Simulation summary

Calculations on an M-phase (P21/c) HfO$_2$ (110) film with 8 layers of metal ions and vacuum on both sides (adsorbate density 5 H$_2$O/38 Å² on each face) with r²SCAN+rVV10 (remark: not checked against measurements; some molecules are loosely bound and turn easily; sensitive to the arrangement of H; the k-mesh can miss a band edge) yield an ionisation energy (mean of both faces) of 6.74 eV, an electron affinity (mean of both faces) of 1.96 eV and a calculated band gap (counting any surface states) of 4.77 eV.
Calculations on an M-phase (P21/c) Hf$_{0.5}$Zr$_{0.5}$O$_2$ (001) film with 6 layers of metal ions and vacuum on both sides (alternating Hf and Zr planes, 1 NH$_3$ adsorbed per 27 Å² cell on each surface) with r²SCAN+rVV10 (remark: not checked against measurements; sensitive to the arrangement of H; the k-mesh can miss a band edge) yield an ionisation energy (face with the higher vacuum level) of 6.02 eV, an ionisation energy (face with the lower vacuum level) of 5.86 eV, an electron affinity (face with the higher vacuum level) of 2.21 eV, an electron affinity (face with the lower vacuum level) of 2.05 eV and a calculated band gap (counting any surface states) of 3.81 eV.
With r²SCAN+rVV10, we obtain for an antipolar o-ZrO$_2$ (010) film (Pbca, freestanding, 8 cation layers thick) (indexed with a = 10.1 Å, b = 5.3 Å, c = 5.1 Å, no adsorbates) (remark: the same calculation in HSE06 missed its lab check; the k-mesh can miss a band edge) an ionisation energy (from the bulk band edge, mean of both faces) of 8.93 eV.
Calculations on the 6-cation-layer free-standing (001) slab of C2/m θ-Al$_2$O$_3$ (indexed with a = 11.8 Å, b = 2.9 Å, c = 5.6 Å, no adsorbates) with one-shot HSE06 on r²SCAN+rVV10 orbitals and geometries (remark: this method missed its lab check; it may have no barrier to the lower form; only metastable; the k-mesh can miss a band edge) yield an ionisation energy (from the bulk band edge, mean of both faces) of 9.00 eV.
Calculations on a substrate-free ultrathin film of anatase-type TiO$_2$ (parent space group I41/amd, (112) orientation, 8 cation layers) (clean slab) with r²SCAN+rVV10 (remark: the same calculation in HSE06 missed its lab check; the k-mesh can miss a band edge) yield an ionisation energy (from the bulk band edge, mean of both faces) of 8.17 eV.
Calculations on free-standing wz-AlN(10$\bar{1}$0) (bulk space group P6_3mc, thickness of 4 cation layers) (clean slab) with r²SCAN+rVV10 (remark: the same calculation in HSE06 missed its lab check; the k-mesh can miss a band edge) yield an ionisation energy (from the bulk band edge, mean of both faces) of 6.29 eV.
With r²SCAN+rVV10, we obtain for a free-standing (001) film of 6 cation layers cut from polar orthorhombic (Pca21) Hf0.5Zr0.5O2 (polar axis c, Hf and Zr in alternate planes, 1×2 cell, with 2 × (OH⁻ added on the positive face and H⁺ added on the negative face), doped with 1 Si for Hf per 53 Å² cell, dopants in the outermost cation layer at the polarization's negative face) (remark: not checked against measurements; includes a lasting rearrangement of the host; sensitive to the arrangement of H; the k-mesh can miss a band edge) an ionisation energy (polarization's positive face) of 6.77 eV, an ionisation energy (polarization's negative face) of 7.16 eV, an electron affinity (polarization's positive face) of 2.64 eV, an electron affinity (polarization's negative face) of 3.02 eV and a calculated band gap (counting any surface states) of 4.14 eV.
With one-shot HSE06 on r²SCAN+rVV10 orbitals and geometries, we obtain for a free-standing (101) film of 6 cation layers cut from rutile (P42/mnm) SnO2 (with 1 × (O added as a peroxide) on each face per 27 Å² cell) (remark: not checked against measurements; the k-mesh can miss a band edge) an ionisation energy (mean of both faces) of 8.56 eV.